1. Hg4SeTe3 in R3m, +0.5% uniaxial strain along [0001]: MACE-MPA-0+D3(BJ) (machine-learned potential) average volume per atom 34.1 Å³ per atom
2. ordered Mg0.25Cd0.25Zn0.5S in P3m1, #156, uniaxial strain ∥ [11-20]: +1.5%: DFT-PBE m_h* (harmonic average over directions) 0.527 m_0, strain energy E_s 0.937 meV atom⁻¹, σ (uniaxial, tension positive) 0.928 GPa
3. IrCoRu in P3m1, #156: MACE-MPA-0 (machine-learned potential) (remark: not the ground state) lowest ω_opt(Γ) (< 0 if imaginary) 99.30 cm⁻¹
4. ordered Al0.5Ga0.5BN2 in Amm2, #38, uniaxial strain ∥ [001]: +2%, transverse dimensions constant: DFT-r2SCAN CBM effective mass 0.48 m_0
5. CuNaH2O2 in C2, #5: DFT-PBEsol average volume per atom 10.8 Å³ per atom
6. ordered Ti0.5Zr0.5N in P-6m2, #187: DFT-PBEsol N(E) within ~0.2 eV of E_F 0.273 states/eV per atom, free-carrier plasma energy averaged over all directions 4.428 eV, bare in-plane plasma frequency ω_p,ab 3.466 eV, Drude plasma energy ħω_p along the c axis 5.899 eV, ⟨ρλ⟩ (orientational average) 14.24 10⁻¹⁶ Ω m², basal-plane ρλ 22.96 10⁻¹⁶ Ω m²
7. MoSSe, sheet, +1.5% biaxial strain in its plane: DFT-r2SCAN ⟨d_NN⟩ 2.456 Å, thickness t measured between outermost atomic centres 3.346 Å, distance from selenium to the closest atom in its first coordination shell 2.531 Å, first-shell Se bond distance (max.) 2.548 Å
8. Cu5Na3O4 in Cm, #8, under biaxial strain of -2.4% in the (001) plane: DFT-PBE average volume per atom 14.1 Å³ per atom